Computed values

| compound | case | method | remark | ΔE_uptake of the ligand [eV] |
|---|---|---|---|---|
| clean wurtzite ZnO(10-10) surface | reaction Zn* + Hdmae(g) → Zn(dmae)* + H* (on O) (dmae = 2-dimethylaminoethoxide) at a top Zn atom (originally bonded to 3 O), surface unit cell of 1.34 nm² | r²SCAN+rVV10 | not checked against measurements | -2.39 |
| amorphous Al2O3 with an unpassivated surface | reaction AlCl3* + pyridine(g) → AlCl3(py)* (py = pyridine) at a top Al atom (originally bonded to 3 O), surface unit cell of 1.11 nm² | RPBE//r²SCAN+rVV10 | not checked against measurements; a state may be metastable; one patch of a glass that a learned potential made | -0.42 |
| pristine β-Ga2O3(010) | reaction Ga(OCH3)2* + CH3OH(g) → Ga(OCH3)3* + H* (on O) at a top Ga atom (originally bonded to 3 O), surface unit cell of 1.37 nm² | HSE06-D3(BJ)//r²SCAN+rVV10 | not checked against measurements; the surface is metastable, as it has a lower form | -1.29 |
| m-HfO2(-111), clean surface | reaction Hf* + CH3COOH(g) → Hf(CH3COO)* + H* (on O) at a top Hf atom (originally bonded to 6 O), surface unit cell of 1.31 nm² | RPBE//r²SCAN+rVV10 | not checked against measurements | -1.58 |
| FeCl2(10-14) surface | reaction Fe* + CO(g) → Fe(CO)* at a top Fe atom (originally bonded to 5 Cl), surface unit cell of 1.50 nm² | r²SCAN+rVV10 | not checked against measurements; another spin state is close in energy | -0.61 |
| MgO(100) at zero adsorbate coverage | reaction Mg* + HCOOH(g) → Mg(HCOO)* + H* (on O) at a top Mg atom (originally bonded to 5 O), surface unit cell of 1.41 nm² | r²SCAN+rVV10 | not checked against measurements | -1.65 |
| fluorinated (111)-oriented slab of bixbyite In2O3 with 3.4 × 10¹⁴ fluorine atoms per cm² | reaction In* + F* + HNMe2(g) → In(NMe2)* + HF(g) at a top In atom (originally bonded to 3 O and 3 F), surface unit cell of 1.78 nm² | RPBE//r²SCAN+rVV10 | not checked against measurements | 1.32 |
| ZnF2(110) surface | reaction Zn* + F* + HNMe2(g) → Zn(NMe2)* + HF(g) at a top Zn atom (originally bonded to 5 F), surface unit cell of 1.65 nm² | rev-vdW-DF2//r²SCAN+rVV10 | not checked against measurements | 0.90 |
| β-ZrF4(100) | reaction Zr(C2H5)2* + F* + C2H6(g) → Zr(C2H5)3* + HF(g) at a top Zr atom (originally bonded to 6 F), 1.54 nm² cell | rev-vdW-DF2//r²SCAN+rVV10 | not checked against measurements | 3.31 |
| CoCl2(10-14) surface | reaction Co(THF)* + THF(g) → Co(THF)2* at a top Co atom (originally bonded to 5 Cl), surface unit cell of 1.49 nm² | ωB97M-V//r²SCAN+rVV10 | not checked against measurements | -0.50 |
| MgF2(110) | reaction Mg* + F* + HNMe2(g) → Mg(NMe2)* + HF(g) at a top Mg atom (originally bonded to 5 F), 1.58 nm² cell | ωB97M-V//r²SCAN+rVV10 | not checked against measurements | 2.42 |
| LaF3(0001) | reaction LaI* + F* + HI(g) → LaI2* + HF(g) at a top La atom (originally bonded to 9 F), 1.33 nm² cell | HSE06-D3(BJ)//r²SCAN+rVV10 | not checked against measurements | -0.43 |
| NiCl2(10-14) surface | reaction Ni(NMe2)* + Cl* + HNMe2(g) → Ni(NMe2)2* + HCl(g) at a top Ni atom (originally bonded to 5 Cl), surface unit cell of 1.44 nm² | HSE06-D3(BJ)//r²SCAN+rVV10 | not checked against measurements | 0.99 |
| GaN(0001), with three F for every four top Ga atoms | reaction Ga* + F* + SiCl4(g) → GaCl* + SiFCl3(g) at a top Ga atom (originally bonded to 3 N and 3 F), surface unit cell of 1.40 nm² | ωB97M-V//r²SCAN+rVV10 | not checked against measurements; the polar slab has an unscreened field | -0.99 |
| fluorinated (111)-oriented slab of bixbyite Y2O3 with 3.1 × 10¹⁴ fluorine atoms per cm² | reaction YCl2* + F* + SiCl4(g) → YCl3* + SiFCl3(g) at a top Y atom (originally bonded to 3 O and 3 F), surface unit cell of 1.94 nm² | r²SCAN+rVV10 | not checked against measurements; a state may be metastable | -0.43 |
| β-Si3N4(0001) with 6.0 F and 6.0 NH per nm² | reaction Si* + F* + Ga(NMe2)3(g) → Si(NMe2)* + GaF(NMe2)2(g) at a top Si atom (originally bonded to 3 N and 1 F), 1.50 nm² cell | rev-vdW-DF2//r²SCAN+rVV10 | not checked against measurements | 0.23 |
| HfF4(100) with one added HfF4 unit | reaction HfBr* + F* + HBr(g) → HfBr2* + HF(g) at the added Hf atom (originally bonded to 6 F), 1.52 nm² cell | HSE06-D3(BJ)//r²SCAN+rVV10 | not checked against measurements | 0.07 |
| NiO(100) at zero adsorbate coverage | reaction Ni(CH3COO)* + CH3COOH(g) → Ni(CH3COO)2* + H* (on O) at a top Ni atom (originally bonded to 5 O), surface unit cell of 1.38 nm² | HSE06-D3(BJ)//r²SCAN+rVV10 | not checked against measurements | -0.83 |
| YF3(010) | reaction Y(hfac)* + F* + Hhfac(g) → Y(hfac)2* + HF(g) at a top Y atom (originally bonded to 8 F), 1.66 nm² cell | rev-vdW-DF2//r²SCAN+rVV10 | not checked against measurements; a state may be metastable | 0.05 |
| LaCl3(10-10) surface | reaction La(hfac)* + Cl* + Hhfac(g) → La(hfac)2* + HCl(g) at a top La atom (originally bonded to 8 Cl), surface unit cell of 1.96 nm² | RPBE//r²SCAN+rVV10 | not checked against measurements | 0.95 |
| (100) surface of β-ZrF4 | reaction Zr(OiPr)* + F* + iPrOH(g) → Zr(OiPr)2* + HF(g) at a top Zr atom (originally bonded to 6 F), surface unit cell of 1.54 nm² | HSE06-D3(BJ)//r²SCAN+rVV10 | not checked against measurements; a state may be metastable | 0.14 |
| InF3(01-12) surface | reaction In* + F* + HI(g) → InI* + HF(g) at a top In atom (originally bonded to 6 F), surface unit cell of 1.17 nm² | rev-vdW-DF2//r²SCAN+rVV10 | not checked against measurements | -0.65 |
| α-AlF3(01-12) plus one AlF3 unit | reaction Al* + F* + HI(g) → AlI* + HF(g) at the added Al atom (originally bonded to 5 F), surface unit cell of 1.92 nm² | ωB97M-V//r²SCAN+rVV10 | not checked against measurements | 0.46 |
| fluorinated monoclinic ZrO2(-111), with 18.0 F per nm² | reaction Zr* + F* + Hacac(g) → Zr(acac)* + HF(g) at a top Zr atom (originally bonded to already come out onto the surface, 6.4 Å from its site, and has 6 F), in a rebuilt form of the surface, 1.33 nm² cell | RPBE//r²SCAN+rVV10 | not checked against measurements; includes a rearrangement of the surface; the surface has many rebuilt forms, and lower ones may exist; the surface is metastable, as it has a lower form | 0.51 |
| Cr2O3(01-12) at zero adsorbate coverage | reaction Cr* + HCOOH(g) → Cr(HCOO)* + H* (on O) at a top Cr atom (originally bonded to 5 O), surface unit cell of 1.32 nm² | ωB97M-V//r²SCAN+rVV10 | not checked against measurements | -2.78 |
| (110)-oriented rutile SnO2 with a bare surface | reaction Sn(acac)* + Hacac(g) → Sn(acac)2* + H* (on O) at a top Sn atom (originally bonded to 5 O), surface unit cell of 1.29 nm² | r²SCAN+rVV10 | not checked against measurements; a state may be metastable; sensitive to the slab's thickness | -0.22 |
| fluorinated monoclinic HfO2(-111), with 18.3 F per nm² | reaction Hf(CO)* + CO(g) → Hf(CO)2* at a top Hf atom (originally bonded to already come out onto the surface, 6.3 Å from its site, and has 6 F), in a rebuilt form of the surface, 1.31 nm² cell | HSE06-D3(BJ)//r²SCAN+rVV10 | not checked against measurements; a state may be metastable; the surface has many rebuilt forms, and lower ones may exist; the surface is metastable, as it has a lower form | -0.51 |
| fivefold site on the (100) surface of ScF3 | reaction ScCl* + F* + SiCl4(g) → ScCl2* + SiFCl3(g) at a top Sc atom (originally bonded to 5 F), surface unit cell of 1.62 nm² | RPBE//r²SCAN+rVV10 | not checked against measurements; a state may be metastable | 0.32 |
| GaF3(01-12) at its fivefold site | reaction Ga(Me2amd)* + F* + H(Me2amd)(g) → Ga(Me2amd)2* + HF(g) (Me2amd = N,N'-dimethylacetamidinate) at a top Ga atom (originally bonded to 5 F), 2.01 nm² cell | ωB97M-V//r²SCAN+rVV10 | not checked against measurements; a state may be metastable | 0.70 |
| amorphous form of AlOF | reaction Al(CH3)* + F* + Al(CH3)3(g) → Al(CH3)2* + AlF(CH3)2(g) at a top Al atom (originally bonded to 4 F and 2 O), for a reconstructed variant of the surface, lateral cell area 1.39 nm² | r²SCAN+rVV10 | not checked against measurements; a state may be metastable; one site of one small amorphous model | 0.83 |
| MgCl2(10-14) surface | reaction Mg* + PMe3(g) → Mg(PMe3)* at a top Mg atom (originally bonded to 5 Cl), surface unit cell of 1.56 nm² | RPBE//r²SCAN+rVV10 | not checked against measurements | -0.44 |
| (110)-oriented rutile TiO2 with a bare surface | reaction Ti(OCH3)2* + CH3OH(g) → Ti(OCH3)3* + H* (on O) at a top Ti atom (originally bonded to 5 O), surface unit cell of 1.15 nm² | rev-vdW-DF2//r²SCAN+rVV10 | not checked against measurements; a state may be metastable; sensitive to the slab's thickness; the last uptake includes an O atom's return to its site | -1.61 |